Simulation summary

When the neutral Al_Ga defect (site 2 of 2) in GaAlN2 (P3m1) (pure-element reservoirs, 32-atom supercell) is calculated with optB88-vdW (remark: doubtful: it includes the strain energy of another functional's geometry), the ΔEf is -2.2 eV.

When the Bi_Sn defect in PbSn3Co4Nb4 (P-43m) (site fraction 1/6) is calculated with PBEsol, the unit-cell edge length a is 5.928 Å, the avg. dopant–NN distance (4 neighbors) is 2.577 Å and the lattice volume change on a per-atom basis is 0.799 %.

When a sheet of TaTe2 (R-3m) (layer count 2) is calculated with r2SCAN+rVV10, the density of electronic states g(E) within roughly 0.2 eV on either side of the Fermi level is 0.575 states/eV per atom.

We ran r²SCAN on the (100) surface of TaNbAsP (Imm2) (8.4 Å film) and found that its surface energy σ is 2.6 J/m².

When a sheet of BiSbTe3 (Cm) (2 layers) is calculated with PBE+D3(BJ), the conduction band minimum below the vacuum level is 4.4 eV.

When the Pd_Pt defect in Al2Pt (I4/mmm) (+1% biaxial strain in the (001) plane, 1/8 doping) is calculated with PET-OMat-S (machine-learned potential), the substitution energy is 0.8 eV.

When Sb substituting for S in S (P3121) (1 in 27) is calculated with r²SCAN (remark: doubtful: it includes the strain energy of another functional's geometry), the substitution energy is 0.4 eV.

When α-Ca is calculated with r²SCAN, the density of electronic states g(E) within roughly 0.4 eV on either side of the Fermi level is 1.059 states/eV per atom.